DFT results

| crystal | system | functional | remark | unpaired electrons (charge +2) | unpaired electrons (charge +1) | unpaired electrons (charge 0) | unpaired electrons (charge -1) | unpaired electrons (charge -2) | local moment on the Re atom (charge +2, in its PAW sphere) [μB] |
|---|---|---|---|---|---|---|---|---|---|
| low quartz (SiO2) | Re_Si | r2SCAN | the spin is unsure | 1 | 2 | 1 | 2 | 3 | 0.70 |